Calculated properties

Calculations on gaseous AlCl2(OEt) (name: dichloro(ethoxo)aluminium) with binary-encounter-Bethe (BEB) theory on Hartree-Fock orbitals with an ωB97M-V threshold (remark: this method missed its lab check) yield a peak total electron-impact ionisation cross-section of 14.9 Å².
With r²SCAN ΔSCF on HSE06 geometries, we obtain for a C atom (bonded to 1 C at 1.67 Å and 3 Si at 1.93 to 1.94 Å; bonded to the added C; 5.1 Å into the 4H-SiC from the interface) at C on Si's site (charge 0; 3.7 Å into the 4H-SiC from the interface) in a stack of nitrided SiO2 film on a 4H-SiC(11-20) substrate (remark: atoms' shifts narrowly missed their lab check; one small model of the interface) a C 1s core-level shift relative to the mean binding energy inside defect-free 4H-SiC of 0.73 eV.
With r²SCAN, we obtain for Na diffusion via vacancies in Ta2N in P-31m (Ta-site substitutional–vacancy pair, vacancy also on the Ta site) a net Bader charge of the Na atom in the transition state of 0.78 e, a transition-state sodium magnetic moment of 0 Bohr magnetons, a saddle-point relaxation volume of 1.0 Å³ and a closest Na-N contact in the saddle-point configuration of 2.23 Å.
Calculations on a free-standing (100) film of 6 cation layers cut from polar orthorhombic (Pca21) Hf0.5Zr0.5O2 (polar axis c, Hf and Zr in alternate planes, with 2 H2O taken up on each face per 26 Å² cell) with HSE06 on r²SCAN+rVV10 geometries (remark: not checked against measurements; sensitive to the arrangement of H; the k-mesh can miss a band edge) yield an electron affinity from the bulk CBM at the negative polar surface of 1.55 eV.
Calculations on a lone Ta adatom on 3% biaxially compressed Al(111) with GGA-PBEsol (remark: not checked against measurements; the adatom is metastable, as it's lower once it enters or rearranges the surface) yield a surface migration energy by the hopping mechanism, easiest direction of 0.671 eV.
With LAK on r²SCAN geometries, we obtain for an In atom (bonded to 5 O; 2.86 Å from the defect) at interstitial H (charge -1; as a hydroxyl; nearest metals Ga at 2.5 Å, In at 2.7 Å, In at 2.9 Å, In at 2.9 Å and In at 2.9 Å) in a-InGaZnO (In:Ga:Zn = 10:1:1) (remark: such values missed their lab check, which had only other elements; a learned potential made the glass; metals trap two of the electrons, and in HSE06 such forms are almost never as stable as charge +1) a ¹¹⁵In NQCC (C_Q) of 183 MHz.
With r²SCAN, we obtain for the Fe_Li defect in rhombohedral LiNbO3 in R3c a QTAIM charge of the Fe atom with the defect in the +7 charge state of 2.01 e, a QTAIM charge of the Fe atom with the defect in the +4 charge state of 1.99 e, a QTAIM charge of the Fe atom with the defect in the +2 charge state of 1.88 e, a QTAIM charge of the Fe atom with the defect in the +1 charge state of 1.55 e, a QTAIM charge of the Fe atom with the defect in the 0 charge state of 1.38 e and a QTAIM charge of the Fe atom with the defect in the -1 charge state of 1.30 e.
With DD-r²SCAN, we obtain for a V_Ga-H_i pair in β-Ga2O3 (4-coordinate Ga site, mean Ga–O bond length 1.84 Å, spin-only moments 1 μB (charge -1) and 0 μB (charge -2), charge -1 in a higher-lying local minimum) (remark: the host also self-traps holes; such values missed their lab check) a vertical emission energy for radiative capture of a hole by the defect in charge state -2 of 0.98 eV and a vertical photoionization energy for hole emission from charge state -1 of 3.80 eV.
Calculations on an O atom (bonded to 2 In and 2 Zn; 3.39 Å from the defect) at two interstitial H from a split H2 (charge 0; as one H on metal and a hydroxyl; the metals nearest to either H are Zn at 1.6 Å, Zn at 2.4 Å, In at 2.5 Å, Zn at 2.6 Å and In at 2.7 Å) in amorphous indium-zinc oxide (2:1 In:Zn) with LAK on r²SCAN geometries (remark: such values missed their lab check; a learned potential made the glass) yield a ¹⁷O quadrupole coupling C_Q (eQV_zz/h) of -1.79 MHz.
With r²SCAN, we obtain for NbAl3 in I4/mmm (tI8 D0₂₂, shear loading on (001) toward [010], all other stresses relaxed) a modulus of rigidity at low strain of 116 GPa.
With PBEsol on HSE06 geometries, we obtain for Al on Si's site next to B on C's site in 4H-SiC in P63mc (4H polytype, charge -1, spin 1/2, on the hexagonal site of Si and the quasi-cubic site of C, about Cs symmetry, nucleus: C with 4 Si at 1.87 to 1.91 Å, 2.98 Å from the atom with the most spin, mean of 2 alike) an isotropic ¹³C hyperfine coupling constant of 12.9 MHz, a dipolar ¹³C hyperfine coupling constant T (A∥ = a_iso + 2T) of 5.90 MHz and a site spin magnetisation (Voronoi-cell integration) of 0.056 electrons.
With GGA-PBEsol, we obtain for Al- and V-codoped o-HfO2 (Pca2₁), Al at 3.12% and V at 3.12% of the cation sublattice (unstressed, a single quasi-random Hf30AlVO64 supercell, uniform P reversal in which polar and spacer layers trade places) (remark: the same calculation in r2SCAN+rVV10 missed its lab check; real films switch at far lower fields) an intrinsic Ec from the steepest slope of the path (forward) of 11.2 MV/cm and an intrinsic coercive field from the maximum slope of the switching path, backward of 10.6 MV/cm.